First-principles data

Within HSE06, iron replacing titanium in anatase TiO2 (space group #141) (charge +1, spin 3/2, about D2d symmetry, nucleus: O with 3 Ti at 1.88 to 1.99 Å, 4.21 Å from the atom with the most spin, mean of 4 alike) (remark: a lower, rearranged state exists) is found to have an oxygen-17 hyperfine interaction tensor eigenvalue closest to zero of -0.07 MHz, an oxygen-17 hyperfine interaction tensor eigenvalue with the middle absolute value of -0.18 MHz, a largest-magnitude principal value of the ¹⁷O hyperfine tensor of 0.88 MHz and a core-polarization contribution to the ¹⁷O isotropic hyperfine coupling constant of -0.33 MHz.
Within HSE06, a silicon–oxygen divacancy in Si2N2O (space group #36) (charge -1, spin 1/2, about C1 symmetry, nucleus: O with 2 Si at 1.61 to 1.63 Å, 2.79 Å from the atom with the most spin) is found to have an oxygen-17 hyperfine interaction tensor eigenvalue closest to zero of 2.58 MHz, an oxygen-17 hyperfine interaction tensor eigenvalue with the middle absolute value of 3.18 MHz, a largest-magnitude principal value of the ¹⁷O hyperfine tensor of 3.52 MHz and a core-polarization contribution to the ¹⁷O isotropic hyperfine coupling constant of 0.00 MHz.
Nitrogen replacing oxygen in m-HfO2 (charge 0, spin 1/2, on the O site with 3 Hf at a mean 2.08 Å, about C1 symmetry, nucleus: O with 3 Hf at 2.04 to 2.14 Å, 2.8 Å from the atom with the most spin) was studied in HSE06 (remark: this charge is never the stable one), where its oxygen-17 hyperfine interaction tensor eigenvalue closest to zero equals -3.32 MHz, its oxygen-17 hyperfine interaction tensor eigenvalue with the middle absolute value equals -3.58 MHz, its largest-magnitude principal value of the ¹⁷O hyperfine tensor equals -18.8 MHz and its core-polarization contribution to the ¹⁷O isotropic hyperfine coupling constant equals 4.10 MHz.
Ga on Zn's site next to a vacancy of In in InGaZnO4 (space group P2/m) (Ga and Zn ordered in rows, charge -1, spin 1/2, on the In site with 6 O at a mean 2.19 Å, about Cs symmetry, nucleus: O with 1 Zn at 2.02 Å and 2 In at 2.22 to 2.23 Å, with the most spin) was studied in HSE06, where its oxygen-17 hyperfine interaction tensor eigenvalue closest to zero equals 81.9 MHz, its oxygen-17 hyperfine interaction tensor eigenvalue with the middle absolute value equals 82.9 MHz, its largest-magnitude principal value of the ¹⁷O hyperfine tensor equals -317 MHz and its core-polarization contribution to the ¹⁷O isotropic hyperfine coupling constant equals 115 MHz.
Within HSE06, manganese replacing zinc in wurtzite ZnO (charge +2, spin 3/2, about Cs symmetry, nucleus: O with 1 Mn at 1.77 Å and 3 Zn at 2.13 to 2.14 Å, 1.77 Å from the atom with the most spin) is found to have an oxygen-17 hyperfine interaction tensor eigenvalue closest to zero of -7.08 MHz, an oxygen-17 hyperfine interaction tensor eigenvalue with the middle absolute value of -11.5 MHz, a largest-magnitude principal value of the ¹⁷O hyperfine tensor of 13.1 MHz and a core-polarization contribution to the ¹⁷O isotropic hyperfine coupling constant of -0.99 MHz.
Within HSE06, La on Zr's site in HfZrO4 (space group Pc) (polar orthorhombic phase, Hf and Zr in alternate (001) planes, charge +2, spin 3/2, about C1 symmetry, nucleus: O with 1 O at 2.09 Å, 2 Zr at 2.20 to 2.27 Å and 2 Hf at 2.21 to 2.32 Å, 6.37 Å from the atom with the most spin) (remark: a lower, rearranged state exists; the ground state is unsure; the defect's images may have set the spin's place) is found to have an oxygen-17 hyperfine interaction tensor eigenvalue closest to zero of -1.82 MHz, an oxygen-17 hyperfine interaction tensor eigenvalue with the middle absolute value of -1.98 MHz, a largest-magnitude principal value of the ¹⁷O hyperfine tensor of -66.4 MHz and a core-polarization contribution to the ¹⁷O isotropic hyperfine coupling constant of 18.4 MHz.
A hydrogen interstitial defect paired with germanium replacing aluminum in alpha-Al2O3 (space group #167) (charge -1, spin 1/2, about C3 symmetry, nucleus: O with 3 Al at 1.80 to 1.90 Å, 2.46 Å from the atom with the most spin, mean of 3 alike) was studied in HSE06, where its oxygen-17 hyperfine interaction tensor eigenvalue closest to zero equals -40.1 MHz, its oxygen-17 hyperfine interaction tensor eigenvalue with the middle absolute value equals -40.2 MHz, its largest-magnitude principal value of the ¹⁷O hyperfine tensor equals -70.7 MHz and its core-polarization contribution to the ¹⁷O isotropic hyperfine coupling constant equals 7.57 MHz.
Lanthanum replacing zirconium in m-ZrO2 (charge +2, spin 3/2, about C1 symmetry, nucleus: O with 2 Zr at 2.06 to 2.24 Å, 1 O at 2.31 Å and 1 La at 2.37 Å, 6.0 Å from the atom with the most spin, mean of 2 alike) was studied in HSE06 (remark: a lower, rearranged state exists), where its oxygen-17 hyperfine interaction tensor eigenvalue closest to zero equals 6.78 MHz, its oxygen-17 hyperfine interaction tensor eigenvalue with the middle absolute value equals 7.10 MHz, its largest-magnitude principal value of the ¹⁷O hyperfine tensor equals -74.4 MHz and its core-polarization contribution to the ¹⁷O isotropic hyperfine coupling constant equals 23.3 MHz.